Computed values

## neutral Cs atom interacting with a neutral W atom in vacuum, lowest electronic state found, the interaction energy over the bare nuclei's repulsion
scalar-relativistic r2SCAN results
remark: not checked against measurements
φ(r = 0.9 Å): 0.00771
φ(r = 1 Å): 0.00549
φ(r = 1.1 Å): 0.00394

## neutral He atom interacting with a neutral Ti atom in vacuum, lowest electronic state found, the interaction energy over the bare nuclei's repulsion
scalar-relativistic r2SCAN results
remark: not checked against measurements; r2SCAN's free Ti atom has a configuration that isn't the lowest in CCSD(T)
φ(r = 1 Å): 0.0221
φ(r = 1.1 Å): 0.0157
φ(r = 1.2 Å): 0.0108
φ(r = 1.3 Å): 0.00730
φ(r = 1.4 Å): 0.00487
φ(r = 1.5 Å): 0.00323

## an isolated pair of neutral Ge and Au atoms, lowest electronic state found, the interaction energy over the bare nuclei's repulsion
scalar-relativistic r2SCAN results
remark: not checked against measurements
φ(r = 0.8 Å): 0.0116
φ(r = 0.9 Å): 0.00804
φ(r = 1 Å): 0.00560
φ(r = 1.1 Å): 0.00384
φ(r = 1.2 Å): 0.00260
φ(r = 1.3 Å): 0.00173

## neutral Al atom interacting with a neutral Sr atom in vacuum, lowest electronic state found, the interaction energy over the bare nuclei's repulsion
scalar-relativistic r2SCAN results
remark: not checked against measurements
φ(r = 1.8 Å): 0.00167
φ(r = 2 Å): 0.000926
φ(r = 2.2 Å): 0.000410
φ(r = 2.4 Å): 5.97e-05
φ(r = 2.6 Å): -0.000155
φ(r = 2.8 Å): -0.000259

## neutral B atom interacting with a neutral Mo atom in vacuum, lowest electronic state found, the interaction energy over the bare nuclei's repulsion
scalar-relativistic r2SCAN results
remark: not checked against measurements
φ(r = 0.125 Å): 0.402
φ(r = 0.15 Å): 0.349
φ(r = 0.2 Å): 0.272
φ(r = 0.25 Å): 0.221
φ(r = 0.3 Å): 0.178
φ(r = 0.35 Å): 0.142

## neutral Sr atom interacting with a neutral Lu atom in vacuum, lowest electronic state found, the interaction energy over the bare nuclei's repulsion
scalar-relativistic r2SCAN results
remark: not checked against measurements
φ(r = 0.35 Å): 0.0826
φ(r = 0.4 Å): 0.0645
φ(r = 0.45 Å): 0.0512
φ(r = 0.5 Å): 0.0407
φ(r = 0.6 Å): 0.0255
φ(r = 0.7 Å): 0.0167

## neutral Se atom interacting with a neutral W atom in vacuum, lowest electronic state found, the interaction energy over the bare nuclei's repulsion
scalar-relativistic r2SCAN results
remark: not checked against measurements; lacks spin-orbit coupling, which matters here
φ(r = 1.6 Å): 0.000414
φ(r = 1.8 Å): 1.51e-05
φ(r = 2 Å): -0.000164
φ(r = 2.2 Å): -0.000242

## neutral Fe atom interacting with a neutral Kr atom in vacuum, lowest electronic state found, the interaction energy over the bare nuclei's repulsion
scalar-relativistic r2SCAN results
remark: not checked against measurements
φ(r = 0.25 Å): 0.179
φ(r = 0.3 Å): 0.142
φ(r = 0.35 Å): 0.111
φ(r = 0.4 Å): 0.0867
φ(r = 0.45 Å): 0.0693
φ(r = 0.5 Å): 0.0565

## neutral Co atom interacting with a neutral Bi atom in vacuum, lowest electronic state found, the interaction energy over the bare nuclei's repulsion
scalar-relativistic r2SCAN results
remark: not checked against measurements; r2SCAN's free Co atom has a configuration that isn't the lowest in CCSD(T); lacks spin-orbit coupling, which matters here
φ(r = 1 Å): 0.00604
φ(r = 1.1 Å): 0.00425
φ(r = 1.2 Å): 0.00294
φ(r = 1.3 Å): 0.00204
φ(r = 1.4 Å): 0.00142
φ(r = 1.5 Å): 0.000965

## neutral C atom interacting with a neutral Sb atom in vacuum, lowest electronic state found, the interaction energy over the bare nuclei's repulsion
scalar-relativistic r2SCAN results
remark: not checked against measurements
φ(r = 0.2 Å): 0.267
φ(r = 0.25 Å): 0.208
φ(r = 0.3 Å): 0.164
φ(r = 0.35 Å): 0.132
φ(r = 0.4 Å): 0.109
φ(r = 0.45 Å): 0.0906

## neutral Mn atom interacting with a neutral Mo atom in vacuum, lowest electronic state found, the interaction energy over the bare nuclei's repulsion
scalar-relativistic r2SCAN results
remark: not checked against measurements
φ(r = 2 Å): -4.69e-05
φ(r = 2.2 Å): -0.000100

## neutral He atom interacting with a neutral Zn atom in vacuum, lowest electronic state found, the interaction energy over the bare nuclei's repulsion
scalar-relativistic r2SCAN results
remark: not checked against measurements
φ(r = 0.6 Å): 0.0553
φ(r = 0.7 Å): 0.0395
φ(r = 0.8 Å): 0.0281
φ(r = 0.9 Å): 0.0199
φ(r = 1 Å): 0.0143
φ(r = 1.1 Å): 0.0105

## neutral He atom interacting with a neutral Mg atom in vacuum, lowest electronic state found, the interaction energy over the bare nuclei's repulsion
scalar-relativistic r2SCAN results
remark: not checked against measurements
φ(r = 0.25 Å): 0.286
φ(r = 0.3 Å): 0.237
φ(r = 0.35 Å): 0.203
φ(r = 0.4 Å): 0.178
φ(r = 0.45 Å): 0.159
φ(r = 0.5 Å): 0.142

## neutral Ne atom interacting with a neutral V atom in vacuum, lowest electronic state found, the interaction energy over the bare nuclei's repulsion
scalar-relativistic r2SCAN results
remark: not checked against measurements; r2SCAN's free V atom has a configuration that isn't the lowest in CCSD(T)
φ(r = 2.2 Å): 0.000124
φ(r = 2.4 Å): 6.48e-05
φ(r = 2.6 Å): 3.53e-05

## an isolated pair of neutral B and Ti atoms, lowest electronic state found, the interaction energy over the bare nuclei's repulsion
scalar-relativistic r2SCAN results
remark: not checked against measurements; r2SCAN's free Ti atom has a configuration that isn't the lowest in CCSD(T)
φ(r = 0.6 Å): 0.0653
φ(r = 0.7 Å): 0.0439
φ(r = 0.8 Å): 0.0284
φ(r = 0.9 Å): 0.0182
φ(r = 1 Å): 0.0115
φ(r = 1.1 Å): 0.00708

## an isolated pair of neutral C and N atoms, lowest electronic state found, the interaction energy over the bare nuclei's repulsion
scalar-relativistic r2SCAN results
remark: not checked against measurements
φ(r = 0.6 Å): 0.0671
φ(r = 0.7 Å): 0.0350
φ(r = 0.8 Å): 0.0131
φ(r = 0.9 Å): -0.000892
φ(r = 1 Å): -0.00924